First-principles data

When cubic ScHf6N8 (space group No. 225) is calculated with r2SCAN (remark: metallic, and in good metals electrons carry most of the heat), the electronic thermal conductivity κe at 300 K estimated using the Wiedemann-Franz law is 44 W m-1 K-1, the Pugh's ratio B/G is 1.37, the vl is 6.66 km/s, the transverse elastic wave velocity vt is 4.05 km/s, the Debye-averaged speed of sound is 4.47 km/s, the θ_Debye is 581 K and the glass limit of κ_lat is 1.6 W m-1 K-1.